Computed values

r2SCAN+D3(BJ) predicts that 1T-SiTe2 has a unit cell dimension a of 3.777 Å and a unit-cell edge length c of 6.755 Å.
HSE06 gives TaIrO4 (C2/m) a unit cell dimension a of 12.46 Å, a lattice constant b of 3.978 Å, a unit-cell edge length c of 6.675 Å, a crystal density of 9.233 g/cm³, a mean nearest-neighbour (NN) spacing of 1.914 Å and a cell angle beta (conventional cell) of 108.2 degrees.
r2SCAN predicts that ordered Ga0.375Al0.625As0.75Sb0.25 (Cm) has a unit cell dimension a of 7.101 Å, a lattice constant b of 4.100 Å and a unit-cell edge length c of 26.92 Å.
r2SCAN gives an As_O center (site 8 of 9) in Ti5O9 (P-1) (site fraction 1/18) a unit cell dimension a of 5.702 Å, a lattice constant b of 7.035 Å, a unit-cell edge length c of 8.622 Å, a mean dopant-site bond length (CN = 3) of 2.453 Å and a ΔV/V (per-atom volumes) of 3.865 %.
r2SCAN gives Y6PtTe3S2 (C2/m) a unit cell dimension a of 7.208 Å, a lattice constant b of 12.48 Å and a unit-cell edge length c of 7.398 Å.
r2SCAN gives WVO4 (P-421m) a unit cell dimension a of 4.712 Å, a unit-cell edge length c of 5.590 Å, a crystal density of 7.994 g/cm³, a mean nearest-neighbour (NN) spacing of 1.917 Å and a minimum distance between any two atoms of 1.875 Å.
r2SCAN predicts that Ti4Al5 (I4/mmm) has a unit cell dimension a of 8.680 Å, a unit-cell edge length c of 3.834 Å, a crystal density of 3.753 g/cm³, a mean nearest-neighbour (NN) spacing of 2.756 Å and a minimum distance between any two atoms of 2.750 Å.
r2SCAN predicts that Ti2NbSb (P4/mmm) has a unit cell dimension a of 3.481 Å, a unit-cell edge length c of 5.977 Å, a crystal density of 7.118 g/cm³, a mean nearest-neighbour (NN) spacing of 2.870 Å and an average distance between Ti and its 10 nearest neighbours of 2.901 Å.
r2SCAN gives Ta3V2C5 (R-3m) a unit cell dimension a of 3.087 Å and a unit-cell edge length c of 37.36 Å.
r2SCAN gives MoIr2 (Cmcm) a unit cell dimension a of 2.760 Å, a lattice constant b of 14.38 Å, a unit-cell edge length c of 4.387 Å, a crystal density of 18.33 g/cm³, a mean nearest-neighbour (NN) spacing of 2.707 Å and a minimum distance between any two atoms of 2.700 Å.
r2SCAN gives Zn substituting for In (3-fold site) in Ba3In5 (P63/mmc) (1 in 20) a unit cell dimension a of 6.411 Å, a unit-cell edge length c of 15.24 Å, a mean dopant-site bond length (CN = 3) of 2.783 Å and a ΔV/V (per-atom volumes) of -0.646 %.
r2SCAN predicts that a Sr_Lu center in Lu3TlC (Pm-3m) (site fraction 1/24) has a unit cell dimension a of 4.775 Å, a mean dopant-site bond length (CN = 2) of 2.543 Å and a ΔV/V (per-atom volumes) of 1.583 %.
HSE06 gives an Al_Tl center (site 1 of 2) in TlInBr3 (R3) (site fraction 1/6) a unit cell dimension a of 7.972 Å, a unit-cell edge length c of 20.60 Å, a mean dopant-site bond length (CN = 6) of 3.246 Å and a ΔV/V (per-atom volumes) of -0.618 %.
r2SCAN predicts that a Bi_Si center in A15 Nb3Si (site fraction 1/16) has a unit cell dimension a of 5.116 Å, a mean dopant-site bond length (CN = 12) of 2.973 Å and a ΔV/V (per-atom volumes) of 1.081 %.
r2SCAN gives Te substituting for As in AgIn3As2Se2 (P-4m2) (1 in 8) a unit cell dimension a of 4.338 Å, a unit-cell edge length c of 12.34 Å, a mean dopant-site bond length (CN = 4) of 2.895 Å and a ΔV/V (per-atom volumes) of 2.529 %.
PBEsol gives MnRh6Ga (Pmmm) a unit cell dimension a of 3.759 Å, a lattice constant b of 5.324 Å and a unit-cell edge length c of 5.326 Å.
r2SCAN gives ZrB2 (P-3m1) a unit cell dimension a of 3.167 Å and a unit-cell edge length c of 3.552 Å.
PBEsol predicts that AuSn2Sb (R3m) has a unit cell dimension a of 4.143 Å and a unit-cell edge length c of 20.70 Å.
r2SCAN gives CaRu2C2 (I4/mmm) a unit cell dimension a of 3.789 Å, a unit-cell edge length c of 9.921 Å, a crystal density of 6.206 g/cm³, a mean nearest-neighbour (NN) spacing of 2.264 Å and a minimum distance between any two atoms of 2.050 Å.
r2SCAN predicts that B2 CoFe has a unit cell dimension a of 2.838 Å. Measurements on it find a = 2.85 Å (B2, 298 K).
r2SCAN gives ordered Cd0.5Hg0.5Te (Pm) a unit cell dimension a of 8.043 Å, a lattice constant b of 4.646 Å and a unit-cell edge length c of 11.36 Å.
r2SCAN gives YCuO3 (Pnma) a unit cell dimension a of 6.213 Å, a lattice constant b of 6.965 Å and a unit-cell edge length c of 5.197 Å.
r2SCAN gives Cs5AuO2Se (P4/mmm) a unit cell dimension a of 5.899 Å and a unit-cell edge length c of 9.702 Å.
r2SCAN gives a Ga_Ge center in GeSi2O6 (C2/c) (site fraction 1/4) a unit cell dimension a of 10.68 Å, a lattice constant b of 11.10 Å, a unit-cell edge length c of 5.097 Å, a mean dopant-site bond length (CN = 4) of 1.815 Å and a ΔV/V (per-atom volumes) of 1.517 %.
r2SCAN gives Ag substituting for Ni (next to 9 Ni and 3 Pd) in PdNi5 (P-62m) (1 in 30) a unit cell dimension a of 4.382 Å, a unit-cell edge length c of 4.179 Å, a mean dopant-site bond length (CN = 12) of 2.592 Å and a ΔV/V (per-atom volumes) of 1.792 %.
HSE06 gives a S_Se center (next to 3 Be and 1 Mg) in MgBe2Se3 (Cc) (doped with 2.78% sulfur) (remark: doubtful: the cell may not be fully relaxed) a unit cell dimension a of 6.594 Å, a lattice constant b of 11.55 Å, a unit-cell edge length c of 6.540 Å and a ΔV/V (per-atom volumes) of -0.641 %.
r2SCAN gives a Zr_Ti center in Ti2MnF9 (P-3m1) (doped with 16.7% zirconium) a unit cell dimension a of 5.629 Å, a unit-cell edge length c of 6.890 Å, a mean dopant-site bond length (CN = 6) of 2.012 Å and a ΔV/V (per-atom volumes) of 2.689 %.
r2SCAN predicts that a Sc_Al center (site 1 of 2) in D022 TiAl3 (I4/mmm) (site fraction 1/27) has a unit cell dimension a of 3.857 Å, a unit-cell edge length c of 8.538 Å, a mean dopant-site bond length (CN = 12) of 2.875 Å and a ΔV/V (per-atom volumes) of 1.472 %.
HSE06 gives K2MgCl2I2 (I4/mmm) a unit cell dimension a of 5.052 Å and a unit-cell edge length c of 17.94 Å.
r2SCAN predicts that a Ni_Ag center in Au6Ag (P4/mmm) (site fraction 1/4) has a unit cell dimension a of 3.982 Å, a unit-cell edge length c of 8.200 Å, a mean dopant-site bond length (CN = 12) of 2.845 Å and a ΔV/V (per-atom volumes) of -1.206 %.
r2SCAN+rVV10 gives PtPdTe2Se2 (P21/c) a unit cell dimension a of 6.416 Å, a lattice constant b of 6.369 Å and a unit-cell edge length c of 6.434 Å.
r2SCAN predicts that a Lu_Y center in MgY2Cu2 (P4/mbm) (doped with 25% lutetium) has a unit cell dimension a of 7.630 Å, a unit-cell edge length c of 3.637 Å, a mean dopant-site bond length (CN = 6) of 2.858 Å and a ΔV/V (per-atom volumes) of -1.740 %.